First-principles data

[r2SCAN + SOC] Bi₂Ag₄O₅ (space group Pnna, no. 52): undoped Seebeck coefficient (b, 900 K) = -789 μV/K, undoped Seebeck coefficient (c, 900 K) = -544 μV/K
[HSE06 + SOC] silver permanganate (AgMnO₄) (space group P2₁/c, no. 14): undoped Seebeck coefficient (best conducting, 600 K) = 350 μV/K, undoped Seebeck coefficient (third, 600 K) = 671 μV/K
[r2SCAN + SOC] tetradymite-type Sb₂Te₂Se (remark: The undoped crystal's own electrons and holes change the coefficient by 10 μV/K or more up to 10¹⁸ per cm³ at 300 K, up to 10¹⁹ at 600 K and up to 10²⁰ at 900 K, and the second set's often at heavier doping and lower temperature too. Those values hang on the gap, and on giving electrons and holes the same relaxation time. r2SCAN usually makes a gap too narrow. HSE06 gives these bands a gap of 0.03 eV): undoped Seebeck coefficient (a, 600 K) = -35 μV/K, undoped Seebeck coefficient (a, 900 K) = -18 μV/K
[r2SCAN + SOC] Bi₂CaBa₂ (space group Cmc2₁, no. 36) (remark: The undoped crystal's own electrons and holes change the coefficient by 10 μV/K or more up to 10¹⁸ per cm³ at 900 K, and the second set's often at heavier doping and lower temperature too. Those values hang on the gap, and on giving electrons and holes the same relaxation time. r2SCAN usually makes a gap too narrow. HSE06 gives these bands a gap of 0.95 eV): undoped Seebeck coefficient (c, 600 K) = -53 μV/K
[r2SCAN + SOC] ordered W₀.₇₅Mo₀.₂₅Te₀.₅Se₁.₅ (space group P6̄m2, no. 187) (remark: The undoped crystal's own electrons and holes change the coefficient by 10 μV/K or more up to 10¹⁸ per cm³ at 600 K and up to 10¹⁹ at 900 K, and the second set's often at heavier doping and lower temperature too. Those values, of which some even have their sign reversed, hang on the gap, and on giving electrons and holes the same relaxation time. r2SCAN usually makes a gap too narrow. HSE06 gives these bands a gap of 1.08 eV): undoped Seebeck coefficient (c, 600 K) = -845 μV/K, undoped Seebeck coefficient (c, 900 K) = -652 μV/K
[r2SCAN + SOC] VAgBaS₄ (space group P2₁/m, no. 11) (remark: The undoped crystal's own electrons and holes change the coefficient by 10 μV/K or more up to 10¹⁸ per cm³ at 900 K, and the second set's often at heavier doping and lower temperature too. Those values hang on the gap, and on giving electrons and holes the same relaxation time. r2SCAN usually makes a gap too narrow. HSE06 gives these bands a gap of 1.83 eV): undoped Seebeck coefficient (600 K) = 199 μV/K, undoped Seebeck coefficient (900 K) = 162 μV/K
[HSE06 + SOC] ZnBa₂AsN (space group P2₁/m, no. 11): undoped Seebeck coefficient (best conducting, 600 K) = 796 μV/K, undoped Seebeck coefficient (second, 600 K) = -560 μV/K, undoped Seebeck coefficient (third, 600 K) = -456 μV/K
[HSE06 + SOC] TlLuTe2 (space group R-3m): undoped Seebeck coefficient (a, 900 K) = -3 μV/K